Calculated properties

According to r²SCAN, NbMoPt$_{6}$ intermetallic [P4/mmm] ((001) in-plane biaxial strain of -1%) has a DOS within ~0.2 eV of E$_{F}$ of 0.693 states/eV per atom, an electron spin polarization in an energy window around E$_{F}$ of 71.95 % and a highest spin moment of any atom of 1.880 Bohr magnetons.

According to HSE12+SOC, CaAuCd$_{3}$ intermetallic [I4mm] has a DOS within ~0.2 eV of E$_{F}$ of 0.416 states/eV per atom.

At the r²SCAN level, Ti4O5 [I4/m] (+2% biaxial strain in the (001) plane, other dimensions held) shows a DOS within ~0.2 eV of E$_{F}$ of 0.492 states/eV per atom and an avg. in-plane stress (+ = tension) of 9.440 GPa.

At the LDA level, the zirconium platinum silicide Zr$_{3}$Pt$_{2}$Si$_{4}$ [C2/m] ((010) in-plane biaxial strain of -0.75%) shows a DOS within ~0.2 eV of E$_{F}$ of 0.300 states/eV per atom.

According to AM05, the titanium boride TiB [Pnma] (uniaxial strain ∥ [100]: +1.5%) has a DOS within ~0.2 eV of E$_{F}$ of 0.507 states/eV per atom.

At the r2SCAN+SOC level, In$_{3}$Y$_{4}$Fe$_{2}$ intermetallic [P2/m] shows a DOS within ~0.2 eV of E$_{F}$ of 0.610 states/eV per atom, a highest spin moment of any atom of 2.379 Bohr magnetons and a largest orbital moment magnitude on any atom of 0.049 Bohr magnetons.

According to LDA, Au$_{2}$AgIn$_{2}$Sn intermetallic [R3m] ((0001) in-plane biaxial strain of -3.6%) has a DOS within ~0.2 eV of E$_{F}$ of 0.338 states/eV per atom.

According to rSCAN, Sc$_{4}$BiTeSeS [P2/m] has a DOS within ~0.2 eV of E$_{F}$ of 0.491 states/eV per atom.

According to GGA-PBEsol, the potassium lanthanum arsenide KLaAs [Imm2] (external pressure of 6 GPa) has a DOS within ~0.2 eV of E$_{F}$ of 0.581 states/eV per atom.

According to r2SCAN+D3(BJ), the bismuth sulfide Bi$_{3}$S$_{4}$ [R$\bar{3}$m] has a DOS within ~0.2 eV of E$_{F}$ of 0.335 states/eV per atom.

At the GGA-PBEsol level, WCoPt$_{6}$ intermetallic [Fmmm] (constrained to the WCoNi$_{6}$ lattice) shows a DOS within ~0.2 eV of E$_{F}$ of 0.764 states/eV per atom.

According to r2SCAN+SOC, TiRhPtCu intermetallic [Pmmm] (external pressure of 6 GPa) has a DOS within ~0.2 eV of E$_{F}$ of 0.197 states/eV per atom and an average band velocity magnitude at E$_{F}$ of 4.297 10⁵ m/s.

At the AM05 level, BaLa$_{2}$Ir intermetallic [R$\bar{3}$m] (biaxially strained by +1% in the (0001) plane, cell otherwise fixed) shows a DOS within ~0.2 eV of E$_{F}$ of 0.902 states/eV per atom and an average band velocity magnitude at E$_{F}$ of 2.907 10⁵ m/s.

According to LDA, Ti$_{6}$NiAl intermetallic [Pm$\bar{3}$] has a DOS within ~0.2 eV of E$_{F}$ of 1.372 states/eV per atom.

At the GGA-PBEsol level, Hf2Ta3Sb4 [Cm] shows a DOS within ~0.2 eV of E$_{F}$ of 0.570 states/eV per atom.

At the GGA-PBEsol level, ZrPd2Al [P63/mmc] shows a DOS within ~0.2 eV of E$_{F}$ of 0.643 states/eV per atom.